Calculated properties

Calculations on scission of chemisorbed Co(CH2CHCH) into adsorbed Co and adsorbed CH2CHCH on Si-terminated CoSi2(111) with RPBE//rev-vdW-DF2 (remark: the barrier may be too low, as DFT didn't follow the whole path) yield an E_a from the adsorbed reactant of 0.63 eV. Calculations on the decomposition of the BO adsorbate to B and O adatoms on mixed Co/Si-terminated CoSi(100) with r2SCAN+rVV10//rev-vdW-DF2 (remark: the same calculation in rev-vdW-DF2 missed its lab check; the energy of spin polarization is rev-vdW-DF2's; the slab's lower magnetic state isn't used) yield an E_a from the adsorbed reactant of 1.67 eV. Calculations on SiCl2F2(ads) → SiClF2(ads) + Cl(ads) on C54-TiSi2(131) (Si/Ti termination, a < b < c) with rev-vdW-DF2 (remark: this method missed its lab check) yield an E_a from the adsorbed reactant of 0.15 eV and a transition-state energy relative to the gas-phase reactant of -0.52 eV. Calculations on SiHI2_ads → SiI2_ads + H_ads on silicon-terminated NiSi2(111) with r2SCAN+rVV10//rev-vdW-DF2 (remark: the same calculation in rev-vdW-DF2 missed its lab check; a reactant or product has no intact minimum) yield an E_a from the adsorbed reactant of 0.79 eV.